* Ir3NiSi2 in Pmc21: DFT-r2SCAN density of states at the Fermi energy 0.53 per eV per atom
* ScMg3 in P63/mmc: DFT-r2SCAN density of states at the Fermi energy 0.95 per eV per atom
* Sr2Y2Ge2O in I4/mmm: DFT-r2SCAN density of states at the Fermi energy 0.086 per eV per atom
* AgAu6Bi in P4/mmm: DFT-r2SCAN density of states at the Fermi energy 0.30 per eV per atom
* Al10Ru2Sc in Cmcm: DFT-r2SCAN density of states at the Fermi energy 0.29 per eV per atom
* Ni2Rh3Ir2 in P-1: DFT-r2SCAN density of states at the Fermi energy 1.29 per eV per atom
* SrY2Au2 in P4/mbm: DFT-r2SCAN density of states at the Fermi energy 0.93 per eV per atom
* IrMgRuZr in F-43m: DFT-r2SCAN density of states at the Fermi energy 0.60 per eV per atom